Calculated properties

DFT-r2SCAN predicts that Li8Hg in I4/mmm (remark: doubtful: the k-mesh, or the interpolation on it, may be too coarse) has a density of electronic states g(E) within roughly 0.2 eV on either side of the Fermi level of 0.378 states/eV per atom. WC predicts that LuNi4Ga2Al in R-3m (-0.5% biaxial strain in the (10-10) plane) has a density of electronic states g(E) within roughly 0.2 eV on either side of the Fermi level of 0.482 states/eV per atom. AM05 predicts that Mn4FePtNi4 in P4mm has a density of electronic states g(E) within roughly 0.2 eV on either side of the Fermi level of 0.778 states/eV per atom, a spin polarisation in the vicinity of the Fermi level of -46.21 % and a largest on-site spin moment of 3.475 μ_B. LDA (VWN) predicts that Ag2SnSbSe4 in P2/m (-3.6% biaxial strain in the (001) plane) has a density of electronic states g(E) within roughly 0.2 eV on either side of the Fermi level of 0.214 states/eV per atom. DFT-PBEsol gives Sc4CoAg3 in P4/mmm (uniaxial strain ε = +3.6% along [001]) a density of electronic states g(E) within roughly 0.2 eV on either side of the Fermi level of 0.888 states/eV per atom, a spin polarisation in the vicinity of the Fermi level of -2.19 %, a largest on-site spin moment of 0.618 μ_B, a MAE per atom (> 0 for easy axis) of -0.002 meV atom⁻¹, a uniaxial magnetocrystalline anisotropy constant Ku (positive for easy axis) of -0.022 MJ/m³ and an orbital moment m_orb of the most strongly magnetic element of 0.036 μ_B. DFT-PBEsol predicts that NbV2C2 in R-3m (using the HfV2C2 cell parameters) has a density of electronic states g(E) within roughly 0.2 eV on either side of the Fermi level of 0.573 states/eV per atom. DFT-PBEsol gives 1T-PdSe2 in P-3m1 a density of electronic states g(E) within roughly 0.2 eV on either side of the Fermi level of 0.410 states/eV per atom and an average vF of 5.704 10⁵ m/s. DFT-HSE06 gives FeNi2S4 in C2/m (remark: doubtful) a density of electronic states g(E) within roughly 0.2 eV on either side of the Fermi level of 0.210 states/eV per atom, a spin polarisation in the vicinity of the Fermi level of 85.66 % and a largest on-site spin moment of 1.191 μ_B. DFT-PBEsol gives ordered NbPd2In0.5Ga0.5 in Pmmm (under +6.75% shear between [001] and [100]) a density of electronic states g(E) within roughly 0.2 eV on either side of the Fermi level of 0.642 states/eV per atom, a total energy per atom referenced to zero strain of 21.10 meV atom⁻¹ and a tangential stress of 6.261 GPa. MS-B86bl predicts that Ca3Mg in Cmcm (uniaxial strain ε = +0.75% along [001]) has a density of electronic states g(E) within roughly 0.2 eV on either side of the Fermi level of 1.117 states/eV per atom. DFT-r2SCAN predicts that SrScO3 in Pm-3m has a density of electronic states g(E) within roughly 0.2 eV on either side of the Fermi level of 0.937 states/eV per atom. MS-PBEl predicts that Ru3As in Pm-3n (using the Fe3As cell parameters) has a density of electronic states g(E) within roughly 0.2 eV on either side of the Fermi level of 1.227 states/eV per atom.